Computed values

SnPt4Se10 (P-3m1), neutral Se-on-Pt antisite (site 2 of 2), 45-atom cell by rev-vdW-DF2 => density of states within about 0.4 eV of the Fermi level 0.189 states/eV per atom
orthorhombic Ag1 Al1 Au1 (Fmm2, No. 42) by GAM (remark: doubtful: it relaxed to a cell whose proportions differ from the given one's by over 8%) => density of states within about 0.4 eV of the Fermi level 0.261 states/eV per atom